Simulation summary

methylated amorphous SiO₂ as a model for SiOCH, with 2.8 Si–CH₃ nm⁻² and 1.4 OH nm⁻², reaction aniline → NHPh* + H* (by N-H scission, opening one of the surface's Si-O bonds), 1.45 nm² cell, gas at 10 Pa; transition-state theory on ωB97M-V//r2SCAN+rVV10 (remark: r2SCAN+rVV10 missed its lab check on sticking probabilities; one patch of a glass that a learned potential made; the product can fall back, so it assumes a further step that takes 1 s; the slab may have a lower form); log10(r_net / s⁻¹) per site at 150 °C, competing reactions neglected -7.7; log10(r_net / s⁻¹) per site at 250 °C, competing reactions neglected -8.5; log10(r_net / s⁻¹) per site at 350 °C, competing reactions neglected -9.3; log10(r_net / s⁻¹) per site at 450 °C, competing reactions neglected -9.9